r2SCAN run on CsPd4PTe2 (P4/mmm) finished: D_calc = 7.37 g/cm3, E_hull (compound itself excluded from the hull) = 118 meV atom⁻¹, atomization energy per atom = 3.67 eV per atom, DOS at the Fermi level = 0.70 per eV per atom
r2SCAN run on NaCrSe2 (R-3m) finished: D_calc = 4.67 g/cm3, E_hull (compound itself excluded from the hull) = -95 meV atom⁻¹, atomization energy per atom = 3.51 eV per atom